formula  space group  system  theory  remark  ΔE_f [eV]
Pt3Y8PSe4  R-3m, no. 166  Vac_Y (q = 0) (next to 3 Pt and 3 Se), 32-atom cell, from the pure elements  GGA-PBEsol  -  2.73
SnGeSeTe  Pm, no. 6  Vac_Te (q = 0), 32-atom cell, from the pure elements  r²SCAN  doubtful: it includes the strain energy of another functional's geometry  1.56
Ga9NAs8  P31m, no. 157  Vac_As (q = 0) (site 1 of 3), 36-atom cell, from the pure elements  r2SCAN+D3(BJ)  doubtful: it includes the strain energy of another functional's geometry  3.34
Pb2PtCaO6  Cmmm, no. 65  H_i (q = 0), 30-atom cell, from the pure elements  HSE  doubtful: it includes the strain energy of another functional's geometry  -0.35
Sn3In3Ni5Rh  Pmm2, no. 25  Vac_In (q = 0) (next to 3 In and 6 Ni), 24-atom cell, from the pure elements  GGA-PBEsol  -  1.97
BiZnCoLa2  P4/mmm, no. 123  H_i (q = 0), 30-atom cell, from the pure elements  r²SCAN  -  0.41
vanadium disilicide  I4/mmm, no. 139  Va_Si (q = 0), 27-atom cell, V-rich  SevenNet-0 (machine-learned potential)  -  0.59
Al3Co2Si  Fd-3m, no. 227  C_i (q = 0), 24-atom cell, from the pure elements  r2SCAN+rVV10  -  2.56
Pb2HgS2I2  C2/m  neutral Pb-on-Hg antisite, 35-atom cell, from the pure elements  r2SCAN+rVV10  -  -0.08
CaSeO4  I41/a  neutral O vacancy, 24-atom cell, from the pure elements  MS2  doubtful: it includes the strain energy of another functional's geometry  1.24
Fe7Co  R-3m  neutral Fe vacancy (site 3 of 4), 32-atom cell, Co-rich  r2SCAN+rVV10  -  1.88
Ga3AlAs4  R3m  neutral Al vacancy (site 1 of 2), 48-atom cell, from the pure elements  r2SCAN+D4  doubtful: it includes the strain energy of another functional's geometry  4.41